First-principles data

Compound  Method  Remark  Result
crystalline Ir3Ta/a-ZrO2 stack, with 4.5 O/nm² at the interface  r²SCAN  a learned potential made the glass; this method failed its lab check  effective metal work function 4.945 eV
PdSi deposited on Si(110), with Be segregation  r²SCAN  -  interfacial energy 0.95 J m-2
Ga deposited on Ge(110)  r²SCAN  -  interfacial energy 0.57 J m-2
phosphorene with a rhombohedral YOF(0001) overlayer  r2SCAN+rVV10  an idealized interface; this method failed its lab check  relaxed-ion interfacial 1/C 6.0 m²/F; ΔEOT (relaxed ions) 2.1 angstrom